First-principles data

With transition-state theory on r2SCAN+rVV10, we obtain for the reaction N-H* + MoO2Cl2 → N-MoO2Cl* + HCl (first ligand exchange) on NH2- and H-covered GaN(10-10), each outermost Ga bearing one NH2 and each outermost N one H (lateral cell area of 0.99 nm²) (remark: this method missed its lab check on barriers; a higher saddle may lie on the way; the products lie above the transition state) a log₁₀ of the first-order rate constant for reaction from the adsorbed state, in s⁻¹, at 100 °C of 4.3, a log₁₀ of the first-order rate constant for reaction from the adsorbed state, in s⁻¹, at 200 °C of 5.9, a log₁₀ of the first-order rate constant for reaction from the adsorbed state, in s⁻¹, at 300 °C of 7.0 and a log₁₀ of the first-order rate constant for reaction from the adsorbed state, in s⁻¹, at 400 °C of 7.8.

Calculations on adsorbed SiF2 on Si–Ti-terminated C54-TiSi2(131) (lattice constants ordered a < b < c) with r2SCAN+rVV10//rev-vdW-DF2 (remark: the same calculation in rev-vdW-DF2 missed its lab check) yield an energy of adsorption (negative = exothermic) of -2.98 eV and an E_f [HF(g)/SiH4(g)/H2(g) reference] of -3.84 eV.

With DFT (PBEsol), we obtain for TiO2 in the rutile structure with La on 2 of the Ti sites and 1 O site left vacant in 12 formula units (most stable configuration found, fully relaxed cell, P1 symmetry) (remark: not checked against measurements; the rutile cell is probably only metastable; the rutile cell is partly reconstructed; the rutile cell can't hold a distortion that may lower it) a wavenumber of the lowest-lying optic mode at the Brillouin-zone centre (35-atom cell, no LO–TO splitting) of 54 cm^-1 and a frequency of the highest zone-center optical mode (35 atoms per cell, no LO/TO splitting) of 845 cm^-1.

Calculations on gaseous MoCp2Me2 (name: bis(cyclopentadienyl)dimethylmolybdenum) with binary-encounter-Bethe (BEB) theory on Hartree-Fock orbitals with an ωB97M-V threshold (remark: not checked against measurements; Hartree-Fock's electronic state may differ from DFT's) yield a kiz (Maxwellian, Te = 2 eV) of 2.3e-15 m³/s, a kiz (Maxwellian, Te = 3 eV) of 1.2e-14 m³/s, a kiz (Maxwellian, Te = 5 eV) of 5.9e-14 m³/s and a kiz (Maxwellian, Te = 10 eV) of 2.6e-13 m³/s.

With DFT (PBEsol), we obtain for fluorine impurity at the CSL Σ7 (21-30)[0001] symmetric tilt boundary in close-packed hexagonal ruthenium (one solute per 0.61 nm² of boundary area) (remark: the same calculation in r2SCAN missed its lab check) a solute segregation energy to the lowest-energy site from a substitutional site in bulk Ru (negative if bound) of -2.23 eV.

Calculations on the formation of the Ru(CO)2⁺/PF3⁻ ion pair in electron collisions with free Ru(CO)2(PF3) molecules with PBE0-D3(BJ)//ωB97X-D3(BJ) (remark: not checked against measurements) yield a thermodynamic threshold (T = 0 K) of 9.29 eV.

With HSE06 on r2SCAN geometries, we obtain for an O atom (bonded to 2 In and 1 Ga; 3.63 Å from the defect) at an O vacancy holding one H (charge +1; as H on metal; the missing O was bonded to 2 In and 2 Ga; nearest metals Ga at 1.8 Å, In at 2.1 Å, Ga at 2.3 Å, In at 2.5 Å and In at 3.6 Å) in melt-quenched amorphous InGaZnO4 (quench rate 270 K/ps) (remark: such values missed their lab check; a learned potential made the glass) an electric quadrupole coupling constant C_Q of the O-17 nucleus of 5.31 MHz.

With PBE0-D3(BJ), we obtain for the gas-phase reaction [GaH3]2 → 2 GaH3 (remark: not checked against measurements) a ΔH_diss(298 K) of 111.3 kJ/mol and an entropy change of the reaction at 298 K and 1 bar of 140 J/(mol K).

Calculations on the aqueous cleavage of the Si-O bond of SiF3-OPO(OH)2 (a cluster model of phosphosilicate glass) by HF with H3O⁺ (3 extra explicit H2O, [preassociated etchant] = 1 M, associative mechanism) with LC-ωPBE-D3(BJ)/SMD//B3LYP-D4 (remark: this method missed its lab check) yield a ΔG‡ at 25 °C (maximum rise in G from the reactants or any prior minimum) of 26.4 kJ/mol and a log10 of the Eyring rate constant per bond (s⁻¹) at 25 °C and 1 M preassociated etchant of 8.2.

Calculations on the band of the antisymmetric Si-C stretch of CH3 bonded to Si (mixed with the rock of CH3 bonded to Si; motion of the slab's own bonds; the lower in wavenumber of 2 such; one mode per cell) at the reacting site after the step N-H* + SiMe3(NMe2) → N-SiMe3* + HNMe2 on SiO2(101) (α-cristobalite, 4.9 NH2/nm²) (A_cell = 1.6 nm²) with r2SCAN+rVV10 (remark: one of several forms of this termination; the product may have lower forms; less sure, as it couples to atoms that were held) yield a contrib. of named motion to band of 41 %.

With B3LYP-D4/C-PCM, we obtain for Al–Sb oxidation by H2O2(aq) in AlSb modeled as the Al(OH)2(H2O)-SbH2 cluster (stepwise oxidation mechanism, 3 additional explicit waters, etchant concentration 1 mol/L) (remark: this method missed its lab check; the metal has fewer neighbors than in many solids, so may react far more easily than its film; the metal may hold too few waters; ωB97M-V's barriers on metals are below measured ones) a rise in G at 25 °C evaluated between the same two points as the ωB97M-V barrier of 41.6 kJ/mol.

With ωB97X-D3(BJ), we obtain for gaseous SnHI2 (name: hydridodiiodotin) a Hirshfeld charge of the tin atom of 0.30 e, a Hirshfeld charge of the hydrogen atom of -0.06 e, a per-atom I Hirshfeld charge of -0.12 e, a Hirshfeld spin population on the Sn atom of 0.59, a Hirshfeld spin population on the H atom of 0.10 and a Hirshfeld spin population ρ_spin of each I of 0.15.

With RPBE, we obtain for an isolated Ti adatom at the A-type step (square microfacet) of Ni(111) (remark: the same calculation in r2SCAN+rVV10 missed its lab check on metal adatoms) an adatom adsorption energy at the lower step edge, referenced to the isolated atom (negative if bound) of -5.709 eV.

With RPBE//rev-vdW-DF2, we obtain for SiN adsorbed on Al-terminated RuAl(100) (remark: the same calculation in rev-vdW-DF2 missed its lab check) an E_f [NH3(g)/SiH4(g)/H2(g) reference] of 0.60 eV.

Calculations on Mg-Nb co-doped wurtzite GaN with 16.7% Mg and 8.33% Nb on the cation sites (zero stress, one Ga36Mg8Nb4N48 special quasirandom structure (SQS)) with r2SCAN+rVV10 (remark: not checked against measurements) yield a static k value perpendicular to the c-axis at fixed strain of 10.43 and an ε∥(0) for E ∥ c at fixed strain of 11.77.

With r2SCAN+rVV10, we obtain for cubic zinc-blende GaN with 50% of the cations substituted by Y (zero stress, one Ga24Y24N48 special quasirandom structure (SQS)) an average effective coordination number of Ga of 4.0, an average first-shell bond length of Ga of 1.990 Å, an average effective coordination number of Y of 4.0, an average first-shell bond length of Y of 2.237 Å, an average effective coordination number of N of 3.6 and an average first-shell bond length of N of 2.075 Å.

With transition-state theory with Eckart tunneling on ωB97M-V//ωB97X-D3(BJ), we obtain for the bimolecular gas-phase abstraction step CH3 + TaBr5 → CH3Br + TaBr4 (remark: not checked against measurements; strong spin-orbit coupling is left out) a log₁₀ of the rate coefficient in cm³ molecule⁻¹ s⁻¹ at 100 °C in the high-pressure limit of -16.6, a log₁₀ of the rate coefficient in cm³ molecule⁻¹ s⁻¹ at 200 °C in the high-pressure limit of -15.7, a log₁₀ of the rate coefficient in cm³ molecule⁻¹ s⁻¹ at 300 °C in the high-pressure limit of -15.1 and a log₁₀ of the rate coefficient in cm³ molecule⁻¹ s⁻¹ at 400 °C in the high-pressure limit of -14.7.

With PBEsol + Landauer transport, we obtain for the asymmetric 51.7° grain boundary (6 -8 5)/(2 0 -1) (Σ25) in fcc Cu (remark: the same calculation in r2SCAN missed its lab check; may not be converged) a RA product of 0.189 fΩ m², a ⟨R⟩ for electrons impinging from the (6 -8 5) grain of 16.2 %, a ⟨R⟩ for electrons impinging from the (2 0 -1) grain of 19.2 % and a G/A (Landauer) of 0.9372 ×10¹⁵ S/m².

Calculations on the reaction Cu(hfac)2* → Cu(CF3C(O)CC(CF3)O)(hfac)* + H* on Al-terminated θ-CuAl2(001) (hfac: hexafluoroacetylacetonate) with optB88-vdW//rev-vdW-DF2 (remark: the same calculation in rev-vdW-DF2 missed its lab check; the surface itself rearranges; it probably has a faster way to split) yield an intrinsic activation energy of the surface step, from the adsorbed reactant of 2.13 eV and an energy of the activated complex relative to the reactant in the gas phase of -4.46 eV.

With DFT (LDA), we obtain for Hf0.5Zr0.5O2:Ce (Pca2₁, Ce on 6.25% of cation sites) (biaxially strained (+1%) (001) film, one Hf15Zr15Ce2O64 special quasi-random supercell, monodomain state, direction 1 the long axis and direction 3 the polar axis, with P measured from fluorite) (remark: not checked against measurements) a stiffness matrix element C44 of 87 GPa, a stiffness matrix element C55 of 86 GPa and a stiffness matrix element C66 of 120 GPa.

With r2SCAN+rVV10, we obtain for a free-standing (-101) slab of monoclinic (P21/c) ZrO2 with 8 cation layers (H2O uptake: 1 per 35 Å² per face) (remark: not checked against measurements; sensitive to the arrangement of H; the k-mesh can miss a band edge) a χ (bulk CBM, two-surface average) of 2.84 eV.

Calculations on a Zn atom (neighbours O at 1.91, 1.97, 1.97 and 2.02 Å; nearest metal Zn at 2.74 Å; 4.38 Å from the defect) at an O vacancy (charge +1; the missing O was bonded to 2 Ga and 1 Zn; nearest metals Ga at 1.7 Å, Ga at 1.7 Å, Zn at 2.2 Å, Zn at 2.7 Å and Zn at 3.6 Å) in amorphous Ga-Zn-O with Ga:Zn = 1:2 with DFT (r2SCAN) (remark: a learned potential made the glass; this form is never the stable one in HSE06) yield an atomic s spin population ρs in the PAW sphere of 0.001 electrons, a spin-up minus spin-down p occupancy of the atom's PAW sphere of 0.002 electrons and a net spin of d character in the atom's projector augmented-wave sphere of 0.003 electrons.

With LAK + Boltzmann transport with a constant relaxation time, we obtain for Mo6SbS8 in R-3 (r2SCAN structure) (remark: the same calculation in r2SCAN missed its lab check on Hall coefficients for a constant mean free path; a component's sign depends on the scattering that is assumed; so anisotropic that a polycrystal's value can lie far from the mean) an ordinary low-field Hall coefficient RH for B ∥ a at 295 K (negative for electrons) of 3.30 ×10⁻¹⁰ m³/C, a low-field ordinary Hall coefficient RH at 295 K for B ∥ c of -3.04 ×10⁻¹⁰ m³/C and an ordinary Hall coefficient R0 in the weak-field limit at 295 K, averaged over directions (negative for electron-like carriers) of 1.19 ×10⁻¹⁰ m³/C.

With r2SCAN+rVV10, we obtain for the reaction Ge2H6(g) → GeH3* + GeH3* (dissociative adsorption) at the two atoms of one dimer (bare Si and bare Si) on hydrogen-covered Si(001)-(2×1) surface, apart from the reaction site, with one arsenic atom directly underneath that site (lateral cell area of 2.36 nm²) a ZPE contribution to the surface reaction barrier Ea, referenced to the adsorbed reactant of -0.06 eV, a zero-point energy correction to the transition-state energy relative to the separated reactants of -0.04 eV, a zero-point vibrational energy (ZPVE) correction to the adsorption energy of the reactant before it reacts of 0.02 eV and a ZPE contribution to the overall reaction energy, from the separated reactants to the product of 0.03 eV.